Calculated properties

* Ba3YRhO6 (space group R-3c), at 600 K: r2SCAN cubic forces at classical thermal displacements percent of harmonic 22, four phonon percent of heat carrying phonons scattering 8, tunnelling percent of conductivity 15